Simulation summary

## O-site N dopant in amorphous InGaZnO (In/Ga/Zn = 2/1/2), where the host O had bonds of 2.01 Å to Zn and 2.08, 2.19 and 2.24 Å to In, Fermi level at the bottom of the conduction band, with respect to 1/2 N2 and 1/2 O2
DFT-HSE06 results
remark: a learned potential made the glass; not checked against measurements, and a related check on crystals missed; one site in one model
E_form, charge state +1: 5.08 eV
E_form, charge state -1: 3.74 eV

## boron at the Σ5 (210)[001] symmetric tilt grain boundary in bcc molybdenum, lowest-energy site, one solute atom per 0.89 nm²
DFT-r2SCAN results
d_min(B-Mo) at the B solute: 2.31 Å
q_Bader of the B solute: -1.04 e
site volume of the B solute from Voronoi tessellation: 11.2 Å3

## amorphous Si3N4 with 4.3×10¹⁴ cm⁻² NH2 and 4.3×10¹⁴ cm⁻² NH, 1-hexyne adsorbed, surface cell area 1.16 nm²
ωB97M-V//r²SCAN+rVV10 results
remark: not checked against measurements; one patch of a glass that a learned potential made; the slab has a lower form
molecular E_ads, negative for exothermic adsorption: -0.83 eV

## clean ruthenium (0001) surface, reaction [C2H5S]* + Ru(EtCp)2 → EtCp* + [C2H5S]Ru(EtCp) (Ru(EtCp)2 = bis(ethylcyclopentadienyl)ruthenium) at a full inhibitor layer of diethyl sulfide (bound by Et2S → C2H5S* + C2H5*; 2.5 per nm²), 1.57 nm² supercell, gas pressure 10 Pa
transition-state theory on optB88-vdW//r²SCAN+rVV10 results
remark: not checked against measurements; from a constrained structure, not a true saddle; with estimated vibrations
log10 of the net rate per site in s⁻¹ at 150 °C, for this reaction in the absence of competing ones: -21.9
log10 of the net rate per site in s⁻¹ at 250 °C, for this reaction in the absence of competing ones: -19.0
log10 of the net rate per site in s⁻¹ at 350 °C, for this reaction in the absence of competing ones: -15.4